Calculated properties

formula; symmetry; system; theory; remark; result
TaCo2Ni; I-4m2; -; r2SCAN with spin–orbit coupling; -; "orbital moment of Ta for c-axis magnetisation 0.016 μ_B; orbital moment per Ta atom (M ∥ a) 0.005 μ_B; orbital moment per Ni atom (M ∥ a) -0.008 μ_B"
Hf₂Pd₂AlSb; I-42d, tetragonal; aluminum vacancy (V_Al); hybrid DFT (HSE06); -; "(+3/+2) level relative to the valence band maximum 0.07 eV; (+3/+2) level's depth below the conduction band minimum 0.61 eV; (+2/+1) level relative to the valence band maximum 0.22 eV; (+2/+1) level's depth below the conduction band minimum 0.47 eV; (+1/0) level relative to the valence band maximum 0.31 eV; (+1/0) level's depth below the conduction band minimum 0.38 eV"
TlPuBr6; R-3; -; r2SCAN+rVV10; -; unsigned on-site spin magnetic moment (Pu, w/ SOC) 3.26 μ_B
Mg₃RhAu; Cmcm, orthorhombic; -; DFT (r2SCAN); -; "EFG tensor eigenvalue Vzz for Au -0.76 ×10²¹ V/m²; EFG asymmetry (Au) 0.68; magnitude of the Au quadrupole coupling constant 10.0 MHz; highest nuclear quadrupole resonance frequency of gold 5.38 MHz"
Sc₄OsGa₃; P4/mmm, tetragonal; -; DFT (r2SCAN); -; "EFG tensor eigenvalue Vzz for Os 10.5 ×10²¹ V/m²; EFG asymmetry (Os) 0.00; magnitude of the Os quadrupole coupling constant 219 MHz; highest nuclear quadrupole resonance frequency of osmium 109 MHz"
CuCdAlS3; Cm; -; DFT (r2SCAN); -; hole polaron effective mass 1.6 m_0
LaFe₄Si; Cmmm, orthorhombic; -; r2SCAN with spin–orbit coupling; -; "MAE per unit volume 0.79 MJ/m³; magnetocrystalline anisotropy (MCA) 0.11 meV per magnetic atom"
LuIrGe; Pnma, orthorhombic; -; DFT (r2SCAN); -; "magnitude of the Ir quadrupole coupling constant 279 MHz; highest nuclear quadrupole resonance frequency of iridium 158 MHz"
SrNiN; P4₂/mmc, tetragonal; -; DFT (r2SCAN); -; incompressibility 102 GPa
La5GaGe2; I4/mcm; -; DFT (r2SCAN); -; net spin moment 0.00 Bohr magnetons per atom
Sr8MgAl2; Immm; -; DFT (r2SCAN); -; "crystal binding energy relative to isolated atoms 2.13 eV atom⁻¹; electronic DOS g(EF) 0.43 per eV per atom; bare electronic specific heat coefficient γ 11.2 mJ/(mol K²); density 2.88 g/cm3"
Mn₃FeRh₄; Pmmm, orthorhombic; -; r2SCAN with spin–orbit coupling; -; "MAE per unit volume 0.26 MJ/m³; magnetocrystalline anisotropy (MCA) 0.046 meV per magnetic atom"
Pa2CHTe2; Ibam; -; hybrid DFT (HSE06); -; calculated energy gap 0.42 eV
Yb₄Rh₇As₆; Im-3m, cubic; -; DFT (r2SCAN); -; Fermi-level DOS including spin-orbit effects 1.62 per eV per atom
Pmn21 Cu2CdGeS4(010) on Fm-3m PbSe(111); -; -; r2SCAN+rVV10 with HSE06 band edges; this method missed its lab check; band offset CBM(film) − CBM(substrate) 0.01 eV
Rb₂IrAgH₆; P-3m1, trigonal; 193Ir nuclear gamma resonance (NGR) spectrum; DFT (r2SCAN); -; "Ir Mössbauer ΔEQ 1.39 mm/s; EFG tensor eigenvalue Vzz for Ir 9.04 ×10²¹ V/m²; EFG asymmetry (Ir) 0.00"
glassy Si₄₂.₈₆N₅₇.₁₄; -; osmium at the silicon position (Os_Si), site-averaged; hybrid DFT (HSE06); "this method failed its lab check in oxides; a learned potential made the glass"; "(+1/0) level relative to the valence band maximum 1.00 eV; (+1/0) level's depth below the conduction band minimum 3.21 eV; (0/−1) level relative to the valence band maximum 2.22 eV; (0/−1) level's depth below the conduction band minimum 1.99 eV; (−1/−2) level relative to the valence band maximum 2.89 eV; (−1/−2) level's depth below the conduction band minimum 1.32 eV"
Ag₂GeTeS₂; Imm2, orthorhombic; antimony at the germanium position (Sb_Ge); hybrid DFT (HSE06); -; "(+1/0) level relative to the valence band maximum 0.64 eV; (+1/0) level's depth below the conduction band minimum 0.34 eV; (0/−1) level relative to the valence band maximum 0.84 eV; (0/−1) level's depth below the conduction band minimum 0.15 eV"
Sc5Co2Pt; I4/mcm; -; r2SCAN with spin–orbit coupling; -; "orbital moment of Co for c-axis magnetisation 0.032 μ_B; Co orbital moment for magnetization along [110] 0.028 μ_B"
SiO₂(100) [I-42d]/SnF₃(110) [Fm-3m] interface; -; -; r2SCAN+rVV10; -; "ideal work of separation (W_sep) 1.19 J m⁻²; potential step due to the interface dipole -0.16 eV"
BiF₃(101) [Pnma] contacted by MnPt(110) [P4/mmm]; -; -; r2SCAN+rVV10 with HSE06 band edges; this method failed a lab check: a barrier's change between two metals on one substrate; electron Schottky barrier 1.38 eV
Ba4AgIn; C2/c; -; DFT (r2SCAN); -; spin polarization of the current 5 %
Ba₃Sr₂Sb₃; P6₃/mcm, hexagonal; -; r2SCAN+rVV10; -; "DOS effective mass md* of the conduction band 0.35 m_0; 300 K effective density of conduction-band states NC 5.1e+18 per cm³; separation between the lowest conduction band and the next one of the same spin 0.12 eV; effective hole mass 2.4 m_0; mh* (DOS) 3.6 m_0; effective DOS Nv (T = 300 K) 1.7e+20 per cm³"
LaNbSi; I4/mmm; -; DFT (r2SCAN); -; "EFG tensor eigenvalue Vzz for La -3.32 ×10²¹ V/m²; EFG asymmetry (La) 0.47; magnitude of the La quadrupole coupling constant 16.5 MHz; highest nuclear quadrupole resonance frequency of lanthanum 3.46 MHz; EFG tensor eigenvalue Vzz for Nb 4.82 ×10²¹ V/m²; EFG asymmetry (Nb) 0.79"
pyrite iron(II) disulfide; -; -; GW (G0W0@r2SCAN); -; "calculated direct gap Eg^dir 1.06 eV; quasiparticle weight at the valence band maximum 0.67; Z factor at the conduction band edge 0.78"
VRh; Cmmm; -; r2SCAN with spin–orbit coupling; -; "MAE per unit volume 0.056 MJ/m³; magnetocrystalline anisotropy (MCA) 0.0095 meV per magnetic atom"
SrTi2O5; C2; -; DFT (r2SCAN); -; "√⟨u_a²⟩ of Sr at 298 K 0.131 Å; square root of the b-axis mean-square displacement of Sr at 298 K 0.076 Å; Sr c-axis RMS displacement at 298 K 0.102 Å; √⟨u_a²⟩ of Ti at 298 K 0.066 Å; square root of the b-axis mean-square displacement of Ti at 298 K 0.061 Å; Ti c-axis RMS displacement at 298 K 0.073 Å"
La₄CoIr; Cmmm, orthorhombic; 193Ir nuclear gamma resonance (NGR) spectrum; DFT (r2SCAN); -; "Ir Mössbauer ΔEQ -3.03 mm/s; EFG tensor eigenvalue Vzz for Ir -19.0 ×10²¹ V/m²; EFG asymmetry (Ir) 0.44"
K₃YIr₂O₉; P6₃/mmc, hexagonal; -; r2SCAN with spin–orbit coupling; -; "orbital moment of Ir for c-axis magnetisation -0.022 μ_B; orbital moment per Ir atom (M ∥ a) -0.019 μ_B"
YNb₃S₆; P6₃/mcm, hexagonal; p-type transport; r2SCAN with spin–orbit coupling; The undoped crystal's own electrons and holes change the coefficient by 10 μV/K or more up to 10¹⁸ per cm³ at 600 K and up to 10¹⁹ at 900 K, and the second set's often at heavier doping and lower temperature too. Those values hang on the gap, and on giving electrons and holes the same relaxation time. r2SCAN usually makes a gap too narrow. HSE06 gives these bands a gap of 0.85 eV; Seebeck coefficient S at T = 900 K and doping concentration 1e+18 cm⁻³ 28 uV/K
Ca₂ZrTiSi₂O₁₀; P-1, triclinic; niobium at the titanium position (Nb_Ti), at the allowed chemical potentials that minimize its formation energy; r2SCAN with HSE06 band edges; further charges may be stable; "defect formation energy of the +1 charge state for EF at the valence band edge -3.73 eV; defect formation energy of the 0 charge state for EF at the valence band edge 0.40 eV"
Ra2InRuO6; Fm-3m; -; r2SCAN with spin–orbit coupling; -; magnetocrystalline anisotropy (MCA) 0.29 meV per magnetic atom